LC-ωPBE-D3(BJ)/SMD//B3LYP-D4 predicts that Sc-O bond breaking by H3PO4(aq) in Sc2O3 modeled as a Sc(OH)F(H2O)-OSc(OH)2(H2O) cluster (3 additional explicit H₂O, etchant at 1 mol L⁻¹, path starting with binding of the new group at the metal center) (remark: this method missed its lab check; includes the metal's uptake of water; the metal may hold too few waters; forms with a further bridge, which can be much lower, were left out) has a Gibbs free energy of the reactant complex relative to the separated reactants at 25 °C of -92.7 kJ/mol, a ΔG of TS1 for Sc-O bond formation at 25 °C with respect to the separate reactants of -86.9 kJ/mol, a Gibbs free energy of the first intermediate (bond intact, new non-water ligand on the metal) relative to the separated reactants at 25 °C of -130.4 kJ/mol, a Gibbs energy of the 2nd intermediate with respect to the infinitely separated reactants at 25 °C (bond retained, new group other than water coordinated to the metal) of -104.4 kJ/mol and a ΔGPC relative to isolated reactants (T = 25 °C) of -103.9 kJ/mol.

rev-vdW-DF2 predicts that an ordered monolayer of the thiol C4H10S (R-SH → RS* + ½ H2, R = butyl) on bare Ru(0001) (4.54 molecules per nm², 2 per cell) (remark: this kind of calculation missed its lab check) has a z_max(molecules) − z_max(uncoated surface), excluding H atoms of 5.9 Å.

r2SCAN+rVV10 gives Pca2₁ ZrO2 (biaxial strain +1% in the (001) film plane, domain-wall-free polarization switching through the t-phase) a mean displacement of the anion sublattice relative to the cation sublattice of 0.555 Å and a Z* of an anion averaged over its travel of -1.93 e.

r2SCAN+rVV10 gives the reaction C2H5S* + H* → EtSH at a full inhibitor layer of ethanethiol (bound by EtSH + OH* → C2H5S* + H2O; 4.5 per nm²) on amorphous Al2O3 with 7.2 OH per nm² (1.11 nm² cell) (remark: an unconfirmed saddle; one patch of a glass that a learned potential made; the slab has a lower form) a Bader net atomic charge of the reacting Al at the saddle point of 2.56 e, a Bader net atomic charge of the reacting O at the saddle point of -1.65 e, a Bader net atomic charge of the reacting H at the saddle point of 0.22 e and a Bader net atomic charge of the reacting S at the saddle point of -0.37 e.

r2SCAN+rVV10 predicts that the reaction RuCp2 → C10H9Ru* + H* (by C-H scission, with the H going to the surface's N; RuCp2 = bis(cyclopentadienyl)ruthenium) at a full inhibitor layer of bis(dimethylamino)dimethylsilane (bound by SiMe2(NMe2)2 → SiC4H12N* + C2H6N*; 1.1 per nm²) on TiN(100) (clean surface) (1.78 nm² supercell) has a reacting H–N bond distance at the saddle point of 1.27 Å, a reacting C–H bond distance at the saddle point of 1.59 Å and a reacting C–Ti bond distance at the saddle point of 2.44 Å.

ωB97X-D3(BJ) predicts that gaseous AlOF (name: fluorooxoaluminium) has a ZPVE of 0.148 eV.

PBEsol on r2SCAN+rVV10 geometries predicts that a free-standing HfO2 slab (parent phase: polar orthorhombic Pca21, orientation: (101), cation layers: 8) (polar c axis, +3% in-plane biaxial strain, unpassivated) (remark: not checked against measurements; includes the effect of the field from its faces' net charge; it may have no barrier to the lower form; only metastable) has a surface excess energy per unit area, averaged over both sides and referenced to the equally strained crystal of 1.746 J m⁻² and an energy above the unstrained bulk P21/c phase of 650.0 meV per cation.

HSE06 on r2SCAN geometries gives an O atom (bonded to 1 In, 1 Ga and 2 Zn; 3.38 Å from the defect) at an O vacancy holding two H (charge 0; as two H on metals; the missing O was bonded to 2 In, 1 Ga and 1 Zn; nearest metals Ga at 1.7 Å, Zn at 2.1 Å, In at 2.5 Å, In at 2.8 Å and Ga at 2.9 Å) in low-density a-InGaZnO4 (ρ = 5.53 g/cm³) (remark: such values missed their lab check; a learned potential made the glass) a ¹⁷O quadrupolar coupling constant C_Q of 3.87 MHz.